[r2SCAN meta-GGA] amorphous indium-zinc oxide (2:1 In:Zn), O atom (bonded to 4 In; 3.48 Å from the defect) at an O vacancy holding one H (charge +1; as H on metal; the missing O was bonded to 2 In and 2 Zn; nearest metals Zn at 1.8 Å, Zn at 2.0 Å, In at 2.1 Å, In at 3.0 Å and In at 3.7 Å) (remark: not checked against measurements; a learned potential made the glass; includes a lasting rearrangement of the glass; without the cell's charged background, about 0.2 eV higher per unit of positive charge; with the core hole its sign may differ): ΔE_B(O 1s, initial state) with respect to the pristine-film O average = 0.39 eV, initial-state chemical shift of the O 1s XPS binding energy from the same atom's defect-free value = 0.03 eV
[r2SCAN meta-GGA] amorphous indium-gallium oxide (1:5 In:Ga), O atom (bonded to 3 Ga; 3.08 Å from the defect) at an O vacancy (charge 0; the missing O was bonded to 3 Ga; nearest metals Ga at 1.4 Å, Ga at 1.8 Å, Ga at 2.2 Å, Ga at 3.4 Å and Ga at 3.4 Å) (remark: not checked against measurements; a learned potential made the glass; with the core hole its sign may differ): ΔE_B(O 1s, initial state) with respect to the pristine-film O average = 0.24 eV, initial-state chemical shift of the O 1s XPS binding energy from the same atom's defect-free value = -0.22 eV
[r2SCAN meta-GGA] amorphous multicomponent oxide with In, Ga and Zn cations in a mole ratio of 2:3:1, O atom (bonded to 2 In and 2 Ga; 3.97 Å from the defect) at interstitial H (charge -1; as H on metal; nearest metals Zn at 1.7 Å, Zn at 2.0 Å, In at 2.4 Å, In at 2.8 Å and Ga at 3.6 Å) (remark: not checked against measurements; a learned potential made the glass; usually not the lowest form at this charge; includes a lasting rearrangement of the glass; without the cell's charged background, about 0.2 eV higher per unit of positive charge; with the core hole its sign may differ): ΔE_B(O 1s, initial state) with respect to the pristine-film O average = 0.17 eV, initial-state chemical shift of the O 1s XPS binding energy from the same atom's defect-free value = 0.00 eV
[r2SCAN meta-GGA] amorphous In-Ga-Zn oxide (In:Ga:Zn = 3:1:1), O atom (bonded to 4 In; 3.60 Å from the defect) at an O vacancy with one H 2.7 Å away (charge -1; as H on metal; the missing O was bonded to 4 In; the metals nearest to the vacant site are In at 1.9 Å, In at 2.3 Å, In at 2.6 Å, In at 2.7 Å and In at 2.8 Å) (remark: not checked against measurements; a learned potential made the glass; it may ionize in a larger cell; metals trap two of the electrons, and in HSE06 such forms are almost never as stable as charge +1; without the cell's charged background, about 0.2 eV higher per unit of positive charge; with the core hole its sign may differ): ΔE_B(O 1s, initial state) with respect to the pristine-film O average = 0.17 eV, initial-state chemical shift of the O 1s XPS binding energy from the same atom's defect-free value = -0.11 eV
[r2SCAN meta-GGA] amorphous Ga-Zn oxide (Ga:Zn = 5:1), O atom (bonded to 3 Ga; 3.57 Å from the defect) at interstitial H (charge -1; as a hydroxyl; nearest metals Ga at 2.5 Å, Zn at 2.5 Å, Ga at 2.6 Å, Ga at 2.7 Å and Ga at 2.9 Å) (remark: not checked against measurements; a learned potential made the glass; metals trap two of the electrons; without the cell's charged background, about 0.2 eV higher per unit of positive charge; with the core hole its sign may differ): ΔE_B(O 1s, initial state) with respect to the pristine-film O average = 0.32 eV, initial-state chemical shift of the O 1s XPS binding energy from the same atom's defect-free value = -0.06 eV
[r2SCAN meta-GGA] amorphous multicomponent oxide with In, Ga and Zn cations in a mole ratio of 1:3:6, O atom (bonded to 2 Ga and 1 Zn; 2.75 Å from the defect) at an O vacancy holding one H (charge -1; as H on metal; the missing O was bonded to 1 Ga and 3 Zn; nearest metals Zn at 1.5 Å, Ga at 1.7 Å, Zn at 2.0 Å, Zn at 2.3 Å and Ga at 3.4 Å) (remark: not checked against measurements; a learned potential made the glass; metals trap two of the electrons, and in HSE06 such forms are almost never as stable as charge +1; without the cell's charged background, about 0.2 eV higher per unit of positive charge; with the core hole its sign may differ): ΔE_B(O 1s, initial state) with respect to the pristine-film O average = 0.17 eV, initial-state chemical shift of the O 1s XPS binding energy from the same atom's defect-free value = -0.12 eV
[r2SCAN meta-GGA] amorphous gallium-zinc oxide (1:1 Ga:Zn), O atom (bonded to 3 Ga and 1 Zn; to 2 Ga and 1 Zn without the defect; 2.85 Å from the defect) at an O vacancy (charge 0; the missing O was bonded to 2 Ga and 1 Zn; nearest metals Ga at 1.5 Å, Ga at 1.6 Å, Zn at 2.3 Å, Zn at 3.3 Å and Ga at 3.6 Å) (remark: not checked against measurements; a learned potential made the glass; with the core hole its sign may differ): ΔE_B(O 1s, initial state) with respect to the pristine-film O average = 0.55 eV, initial-state chemical shift of the O 1s XPS binding energy from the same atom's defect-free value = 0.04 eV
[r2SCAN meta-GGA] amorphous multicomponent oxide with In, Ga and Zn cations in a mole ratio of 2:1:3, O atom (bonded to 3 In; 2.97 Å from the defect) at an O vacancy (charge +2; the missing O was bonded to 3 In and 1 Zn; nearest metals In at 2.1 Å, In at 2.4 Å, In at 2.7 Å, Zn at 2.8 Å and Zn at 3.4 Å) (remark: not checked against measurements; a learned potential made the glass; includes a lasting rearrangement of the glass; without the cell's charged background, about 0.2 eV higher per unit of positive charge; with the core hole its sign may differ): ΔE_B(O 1s, initial state) with respect to the pristine-film O average = -0.19 eV, initial-state chemical shift of the O 1s XPS binding energy from the same atom's defect-free value = 0.45 eV
[r2SCAN meta-GGA] amorphous In-Ga oxide (In:Ga = 1:1), O atom (bonded to 1 In and 2 Ga; to 2 In and 2 Ga without the defect; 3.49 Å from the defect) at an O vacancy (charge +2; the missing O was bonded to 1 In and 2 Ga; nearest metals Ga at 1.8 Å, In at 1.9 Å, Ga at 2.9 Å, Ga at 3.2 Å and In at 3.7 Å) (remark: not checked against measurements; a learned potential made the glass; without the cell's charged background, about 0.2 eV higher per unit of positive charge; with the core hole its sign may differ): ΔE_B(O 1s, initial state) with respect to the pristine-film O average = -0.02 eV, initial-state chemical shift of the O 1s XPS binding energy from the same atom's defect-free value = -0.59 eV
[r2SCAN meta-GGA] amorphous multicomponent oxide with In, Ga and Zn cations in a mole ratio of 1:4:1, O atom (bonded to 1 In, 1 Ga and 1 Zn; 3.35 Å from the defect) at an O vacancy (charge +2; the missing O was bonded to 1 In, 1 Ga and 1 Zn; nearest metals Ga at 2.4 Å, Zn at 2.6 Å, In at 2.6 Å, Ga at 2.8 Å and Ga at 2.9 Å) (remark: not checked against measurements; a learned potential made the glass; without the cell's charged background, about 0.2 eV higher per unit of positive charge; with the core hole its sign may differ): ΔE_B(O 1s, initial state) with respect to the pristine-film O average = -0.37 eV, initial-state chemical shift of the O 1s XPS binding energy from the same atom's defect-free value = 0.24 eV
[r2SCAN meta-GGA] amorphous indium-zinc oxide (5:1 In:Zn), O atom (bonded to 3 In; 2.37 Å from the defect) at an O vacancy holding two H (charge +2; as one H on metal and a hydroxyl; the missing O was bonded to 3 In; nearest metals In at 1.9 Å, In at 2.2 Å, In at 2.7 Å, In at 3.1 Å and In at 3.3 Å) (remark: not checked against measurements; a learned potential made the glass; without the cell's charged background, about 0.2 eV higher per unit of positive charge; with the core hole its sign may differ): ΔE_B(O 1s, initial state) with respect to the pristine-film O average = -0.35 eV, initial-state chemical shift of the O 1s XPS binding energy from the same atom's defect-free value = 0.07 eV
[r2SCAN meta-GGA] amorphous gallium-zinc oxide (1:5 Ga:Zn), O atom (bonded to 4 Zn; 3.04 Å from the defect) at interstitial H (charge -1; as H on metal; nearest metals Zn at 1.7 Å, Zn at 1.7 Å, Ga at 2.9 Å, Zn at 3.2 Å and Zn at 3.2 Å) (remark: not checked against measurements; a learned potential made the glass; usually not the lowest form at this charge; without the cell's charged background, about 0.2 eV higher per unit of positive charge; with the core hole its sign may differ): ΔE_B(O 1s, initial state) with respect to the pristine-film O average = -0.05 eV, initial-state chemical shift of the O 1s XPS binding energy from the same atom's defect-free value = -0.18 eV
[r2SCAN meta-GGA] amorphous multicomponent oxide with In, Ga and Zn cations in a mole ratio of 5:1:6, O atom (neighbours Ga at 1.87 Å (which has 4 O), Zn at 2.01 Å (4 O), Zn at 2.01 Å (3 O), Zn at 2.02 Å (4 O); 2.73 Å from the defect) at interstitial H (charge -1; as H on metal; nearest metals Zn at 1.6 Å, In at 2.6 Å, Zn at 2.7 Å, Ga at 3.1 Å and Zn at 3.1 Å) (remark: not checked against measurements; a learned potential made the glass; usually not the lowest form at this charge; includes a lasting rearrangement of the glass; without the cell's charged background, about 0.2 eV higher per unit of positive charge; with the core hole its sign may differ): ΔE_B(O 1s, initial state) with respect to the pristine-film O average = 0.51 eV, initial-state chemical shift of the O 1s XPS binding energy from the same atom's defect-free value = 0.59 eV
[r2SCAN meta-GGA] amorphous In-Ga-Zn oxide (In:Ga:Zn = 4:1:1), O atom (bonded to 4 In; to 3 In without the defect; 3.03 Å from the defect) at interstitial H (charge -1; as H on metal; nearest metals In at 1.8 Å, In at 3.1 Å, In at 3.4 Å, In at 3.5 Å and In at 3.5 Å) (remark: not checked against measurements; a learned potential made the glass; usually not the lowest form at this charge; without the cell's charged background, about 0.2 eV higher per unit of positive charge; with the core hole its sign may differ): ΔE_B(O 1s, initial state) with respect to the pristine-film O average = 0.05 eV, initial-state chemical shift of the O 1s XPS binding energy from the same atom's defect-free value = -0.04 eV
[r2SCAN meta-GGA] amorphous In-Ga oxide (In:Ga = 1:2), O atom (neighbours Ga at 1.89 Å (which has 6 O), In at 2.06 Å (5 O), In at 2.11 Å (5 O)), defect-free, quenched sample 3 (remark: not checked against measurements; a learned potential made the glass): ΔE_B(O 1s, initial state) with respect to the pristine-film O average = -0.40 eV
[r2SCAN meta-GGA] amorphous gallium-zinc oxide (2:1 Ga:Zn), O atom (bonded to 2 Ga and 1 Zn; 3.15 Å from the defect) at an O vacancy holding one H (charge -1; as H on metal; the missing O was bonded to 3 Ga; nearest metals Ga at 1.5 Å, Ga at 1.7 Å, Ga at 2.1 Å, Zn at 3.6 Å and Ga at 3.6 Å) (remark: not checked against measurements; a learned potential made the glass; metals trap two of the electrons; without the cell's charged background, about 0.2 eV higher per unit of positive charge; with the core hole its sign may differ): ΔE_B(O 1s, initial state) with respect to the pristine-film O average = -0.18 eV, initial-state chemical shift of the O 1s XPS binding energy from the same atom's defect-free value = -0.45 eV
[r2SCAN meta-GGA] amorphous In-Ga-Zn oxide (In:Ga:Zn = 1:2:1), O atom (bonded to 2 Ga and 1 Zn; 3.24 Å from the defect) at interstitial H (charge -1; as H on metal; nearest metals Zn at 1.6 Å, Ga at 1.9 Å, Ga at 3.0 Å, Ga at 3.1 Å and Ga at 3.2 Å) (remark: not checked against measurements; a learned potential made the glass; usually not the lowest form at this charge; without the cell's charged background, about 0.2 eV higher per unit of positive charge; with the core hole its sign may differ): ΔE_B(O 1s, initial state) with respect to the pristine-film O average = 0.04 eV, initial-state chemical shift of the O 1s XPS binding energy from the same atom's defect-free value = 0.07 eV
[r2SCAN meta-GGA] InGaZnO4 quenched into the amorphous state at 270 K ps⁻¹, O atom (bonded to 1 Ga and 2 Zn; to 2 Ga and 2 Zn without the defect; 3.58 Å from the defect) at interstitial H (charge +1; as a hydroxyl; nearest metals Ga at 2.4 Å, Zn at 2.5 Å, Ga at 3.2 Å, Ga at 3.3 Å and In at 3.4 Å) (remark: not checked against measurements; a learned potential made the glass; without the cell's charged background, about 0.2 eV higher per unit of positive charge; with the core hole its sign may differ): ΔE_B(O 1s, initial state) with respect to the pristine-film O average = -0.02 eV, initial-state chemical shift of the O 1s XPS binding energy from the same atom's defect-free value = -0.47 eV
[r2SCAN meta-GGA] amorphous indium-gallium oxide (2:1 In:Ga), O atom (bonded to 4 In; to 3 In without the defect; 3.92 Å from the defect) at an O vacancy (charge +2; the missing O was bonded to 3 In and 1 Ga; nearest metals Ga at 1.8 Å, In at 2.1 Å, In at 2.1 Å, In at 2.6 Å and Ga at 3.8 Å) (remark: not checked against measurements; a learned potential made the glass; includes a lasting rearrangement of the glass; without the cell's charged background, about 0.2 eV higher per unit of positive charge; with the core hole its sign may differ): ΔE_B(O 1s, initial state) with respect to the pristine-film O average = 0.02 eV, initial-state chemical shift of the O 1s XPS binding energy from the same atom's defect-free value = 0.51 eV
[r2SCAN meta-GGA] amorphous indium-zinc oxide (1:1 In:Zn), O atom (bonded to 2 In and 2 Zn; 3.31 Å from the defect) at an O vacancy (charge 0; the missing O was bonded to 1 In and 2 Zn; nearest metals Zn at 1.4 Å, Zn at 1.7 Å, In at 1.9 Å, Zn at 3.4 Å and Zn at 3.5 Å) (remark: not checked against measurements; a learned potential made the glass; with the core hole its sign may differ): ΔE_B(O 1s, initial state) with respect to the pristine-film O average = 0.14 eV, initial-state chemical shift of the O 1s XPS binding energy from the same atom's defect-free value = 0.02 eV
[r2SCAN meta-GGA] amorphous multicomponent oxide with In, Ga and Zn cations in a mole ratio of 1:1:4, O atom (bonded to 4 Zn; 3.44 Å from the defect) at an O vacancy (charge 0; the missing O was bonded to 4 Zn; nearest metals Zn at 1.6 Å, Zn at 1.9 Å, Zn at 1.9 Å, Zn at 3.0 Å and In at 3.6 Å) (remark: not checked against measurements; a learned potential made the glass; with the core hole its sign may differ): ΔE_B(O 1s, initial state) with respect to the pristine-film O average = -0.03 eV, initial-state chemical shift of the O 1s XPS binding energy from the same atom's defect-free value = -0.17 eV
[r2SCAN meta-GGA] amorphous gallium-zinc oxide (1:2 Ga:Zn), O atom (neighbours Ga at 1.88 Å (which has 4 O), Zn at 1.90 Å (3 O), Zn at 1.94 Å (4 O), Zn at 2.31 Å (5 O); 2.48 Å from the defect) at an O vacancy holding one H (charge +1; as H on metal; the missing O was bonded to 1 Ga and 2 Zn; nearest metals Ga at 1.7 Å, Zn at 2.0 Å, Zn at 2.1 Å, Ga at 3.0 Å and Zn at 3.4 Å) (remark: not checked against measurements; a learned potential made the glass; without the cell's charged background, about 0.2 eV higher per unit of positive charge; with the core hole its sign may differ): ΔE_B(O 1s, initial state) with respect to the pristine-film O average = 0.38 eV, initial-state chemical shift of the O 1s XPS binding energy from the same atom's defect-free value = 0.61 eV
[r2SCAN meta-GGA] amorphous Ga2O3, O atom (bonded to 3 Ga; 3.89 Å from the defect) at an O vacancy (charge +2; the missing O was bonded to 3 Ga; nearest metals Ga at 1.9 Å, Ga at 2.4 Å, Ga at 2.7 Å, Ga at 3.0 Å and Ga at 3.2 Å) (remark: not checked against measurements; a learned potential made the glass; without the cell's charged background, about 0.2 eV higher per unit of positive charge; with the core hole its sign may differ): ΔE_B(O 1s, initial state) with respect to the pristine-film O average = -0.02 eV, initial-state chemical shift of the O 1s XPS binding energy from the same atom's defect-free value = 0.11 eV
[r2SCAN meta-GGA] amorphous multicomponent oxide with In, Ga and Zn cations in a mole ratio of 1:3:2, O atom (bonded to 2 Ga and 1 Zn; 2.84 Å from the defect) at an O vacancy with one H 3.8 Å away (charge -1; as H on metal; the missing O was bonded to 3 Ga; the metals nearest to the vacant site are Ga at 1.4 Å, In at 2.1 Å, Zn at 2.4 Å, Ga at 3.3 Å and Ga at 3.4 Å) (remark: not checked against measurements; a learned potential made the glass; metals trap two of the electrons, and in HSE06 such forms are almost never as stable as charge +1; without the cell's charged background, about 0.2 eV higher per unit of positive charge; with the core hole its sign may differ): ΔE_B(O 1s, initial state) with respect to the pristine-film O average = -0.26 eV, initial-state chemical shift of the O 1s XPS binding energy from the same atom's defect-free value = -0.40 eV
[r2SCAN meta-GGA] amorphous indium-zinc oxide (1:2 In:Zn), O atom (bonded to 1 In and 3 Zn; 3.60 Å from the defect) at an O vacancy with one H 4.2 Å away (charge -1; as H on metal; the missing O was bonded to 2 In and 2 Zn; the metals nearest to the vacant site are In at 1.6 Å, Zn at 2.0 Å, Zn at 2.5 Å, In at 3.1 Å and Zn at 3.3 Å) (remark: not checked against measurements; a learned potential made the glass; it may ionize in a larger cell; metals trap two of the electrons, and in HSE06 such forms are almost never as stable as charge +1; without the cell's charged background, about 0.2 eV higher per unit of positive charge; with the core hole its sign may differ): ΔE_B(O 1s, initial state) with respect to the pristine-film O average = -0.35 eV, initial-state chemical shift of the O 1s XPS binding energy from the same atom's defect-free value = -0.19 eV
[r2SCAN meta-GGA] amorphous In-Ga-Zn oxide (In:Ga:Zn = 10:1:1), O atom (bonded to 4 In; 3.08 Å from the defect) at an O vacancy holding one H (charge -1; as H on metal; the missing O was bonded to 2 In and 1 Ga; nearest metals In at 1.6 Å, In at 2.1 Å, Ga at 2.4 Å, Zn at 3.6 Å and In at 3.9 Å) (remark: not checked against measurements; a learned potential made the glass; it may ionize in a larger cell; metals trap two of the electrons, and in HSE06 such forms are almost never as stable as charge +1; without the cell's charged background, about 0.2 eV higher per unit of positive charge; with the core hole its sign may differ): ΔE_B(O 1s, initial state) with respect to the pristine-film O average = 0.55 eV, initial-state chemical shift of the O 1s XPS binding energy from the same atom's defect-free value = -0.09 eV